Computed values

formula; system; method; remark; dopant solution energy per Al atom, referenced to α-Al2O3 and HF consumed and monoclinic ZrO2 and H2O released [eV per Al]; unsigned change in vacuum-level step relative to the undoped film [eV]
m-ZrO2 (-111) slab in vacuum (P21/c, 6 cation layers); bare, doped with 1 Al for Zr and 1 F for O per 44 Å² cell, dopants in the middle layers; LDA on r2SCAN+rVV10 geometries; not checked against measurements; 0.433; 0.03